Computed values

* β-Ga2O3, interstitial C (C_i), charge state +4, Cs symmetry: PBEsol at r2SCAN's lattice (remark: further local modes may be missing) ⟨d(C–O)⟩ over 3 O neighbors of the defect C 1.298 Å
* alpha-quartz SiO2 (space group P3221), C on Si's site next to a vacancy of Si, charge 0, C1 symmetry: r²SCAN (remark: may depend on the cell's size and k-points) ⟨d(C–O)⟩ over 3 O neighbors of the defect C 1.375 Å, oxygen–oxygen bond distance (shortest in the defect centre) 1.411 Å, total magnetic moment (spin contribution) 0 μB
* α-Al2O3 (space group R-3c, no. 167), C–Zn complex (C_Al–Zn_Al), C1-symmetric defect with net charge 0: HSE06 at r2SCAN's lattice ⟨d(C–O)⟩ over 3 O neighbors of the defect C 1.288 Å